compound, symmetry, case, method, remark, result
zinc-blende GeSi, F-43m, "In on Si's site, ordered model, charge -1, no free-carrier scattering, 1e20 defects/cm³", HSE06 (partly with r²SCAN force constants) + T-matrix and Boltzmann transport, "the same calculation in r2SCAN missed its lab check on dopants that give free carriers; the real, disordered material conducts heat much less well", lattice thermal conductivity at 200 K 69.8 W/(m K); lattice thermal conductivity at 400 K 40.6 W/(m K); lattice thermal conductivity at 600 K 30.4 W/(m K)
[MoO₄]²⁻ + C₂H₅NO₂ ⇌ [MoO₃(C₂H₃NO₂)]²⁻ + H₂O in water, -, "ligand, in any protonation state: acetohydroxamate", LC-ωPBE-D3(BJ)/SMD//B3LYP-D4 with no outer waters, "not checked against measurements, and ωB97M-V/SMD's mean absolute error on binding constants is 8.1 log units", log10 of the equilibrium constant at 25 °C -1.0
Ru, P63/mmc, Br migration by the interstitial mechanism, r²SCAN+rVV10 on rescaled r²SCAN geometries, "not checked against measurements; the small cell strains the interstitial, raising its energy; the small cell strains the saddle, raising its energy", migration barrier for diffusion in three dimensions (without zero-point energy) 0.98 eV; migration barrier for diffusion in three dimensions (with zero-point energy from r2SCAN) 0.95 eV
"breaking of the Sc-O bond in a cluster model of Sc₂O₃, ScF₂(H₂O)-OSc(OH)₂(H₂O), on reaction with F⁻ in the aqueous phase", -, "3 further explicit waters, etchant at 1 mol/L, a path on which the metal first binds the new group", ωB97M-V/SMD//B3LYP-D4, "this method missed its lab check; includes the metal's uptake of water; the metal may hold too few waters; forms with a further bridge, which can be much lower, were left out", "Gibbs energy of the reactant complex relative to the separated reactants (25 °C) -62.0 kJ/mol; Gibbs energy of the first transition state relative to the separated reactants (Sc-F forms, 25 °C) -41.6 kJ/mol; Gibbs energy of the intermediate relative to the separated reactants (with the bond whole and a new group other than water on the metal, 25 °C) -98.2 kJ/mol; Gibbs energy of the second transition state relative to the separated reactants (Sc-O breaks, 25 °C) -43.4 kJ/mol; Gibbs energy of the product complex relative to the separated reactants (25 °C) -62.9 kJ/mol"